| Formula | Space group | System | experiment | Method | Result |
|---|---|---|---|---|---|
| Pt2Cu3Au | #123 | - | - | r²SCAN | average interband ε₂ between 800 and 2500 nm 31 |
| CrAsTe | #29 | - | - | r²SCAN | hole effective density of states (Nv) at 300 K 1.5e+19 cm⁻³; VB1–VB2 splitting in the spin channel of the VBM 0.19 eV; energy separation between the spin-up and spin-down valence-band maxima 0.16 eV |
| AcIrSbO | #129 | - | - | r²SCAN | average QTAIM atomic volume of Ac 23.0 Å^3; average QTAIM atomic volume of Ir 22.8 Å^3; average QTAIM atomic volume of Sb 25.6 Å^3; average QTAIM atomic volume of O 14.4 Å^3 |
| Hf5Mn4Co | #123 | - | - | r²SCAN | average QTAIM atomic volume of Hf 15.3 Å^3; average QTAIM atomic volume of Mn 17.9 Å^3; average QTAIM atomic volume of Co 17.6 Å^3 |
| TaVMn2 | #51 | - | - | r²SCAN | volume 13.5 Å3/atom |
| HfCuSn2 | #129 | tin-119 Mössbauer spectra | - | r²SCAN | ⟨δ⟩ relative to CaSnO3 or SnO2 1.84 mm/s |
| Sc12Ni5Bi | #71 | - | - | r²SCAN | 3d orbital population per Sc atom (occupied states) 1.9; centroid of the occupied Sc 3d PDOS (E_F = 0) -1.50 eV; 3d orbital population per Ni atom (occupied states) 8.9; centroid of the occupied Ni 3d PDOS (E_F = 0) -2.31 eV; 6s orbital population per Bi atom (occupied states) 1.7; centroid of the occupied Bi 6s PDOS (E_F = 0) -11.79 eV |
| Bi4MgTe7 | #164 | - | - | r2SCAN+rVV10 | electron density-of-states effective mass 0.29 m_0; effective DOS N_c (T = 300 K) 3.9e+18 cm⁻³; ΔE to next CB 0.15 eV; hole effective mass 0.37 m_0; valence-band density-of-states effective mass 0.33 m_0; hole effective density of states (Nv) at 300 K 4.8e+18 cm⁻³ |
| MnSO4 | #31 | - | MnSO4 (Cmcm): Curie-Weiss temperature -24 K (magnetic susceptibility); MnSO4 (α): Néel temperature 11.5 K (susceptibility and heat capacity) | r2SCAN+U | AFM ordering temperature (T_N) 19 K; molecular-field ordering temperature 28 K; Θ_CW -39 K; total magnon bandwidth W_mag 3.0 meV; spin-wave velocity v_sw (maximum) 1.3 km s⁻¹; slowest spin-wave velocity v_sw 0.96 km s⁻¹ |
| TaVPd4 | #12 | - | - | r²SCAN | Fermi-level density of states g(E_F) in the presence of SOC 0.44 per eV per atom |
| CuAu | #51 | - | - | r²SCAN | ρλ figure of merit along the worst transport axis 8.51 ×10⁻¹⁶ Ω m² |
| C13H12ClCuN9S | #36 | - | - | HSE06 | largest sphere-integrated Cu moment magnitude 0.76 μB |